Q: What does PBEsol give for CsRbMg2Bi2 (No. 99)?
A: The lowest optical phonon at the zone centre (negative if imaginary) is 48.19 cm⁻¹.

Task: estimate the PET-MAD-S 1.6 (machine-learned potential) result for Ga5N4As (No. 160).
Answer: lowest optical phonon at the zone centre (negative if imaginary) 60.41 cm⁻¹

Task: estimate the PET-MAD-S 1.6 (machine-learned potential) result for Al8NP7 (No. 115).
Answer: lowest optical phonon at the zone centre (negative if imaginary) 136.1 cm⁻¹, mean lattice thermal conductivity at 300 K 58.39 W/(m K), lattice thermal conductivity across the c axis at 300 K 58.84 W/(m K), lattice thermal conductivity along the c axis at 300 K 57.50 W/(m K) and mean lattice thermal conductivity at 300 K with a single isotope of each element 58.39 W/(m K)

Task: estimate the CAM-B3LYP result for monoclinic Ag2CO3 (at 2.5 GPa).
Answer: lowest optical phonon at the zone centre (negative if imaginary) 20.10 cm⁻¹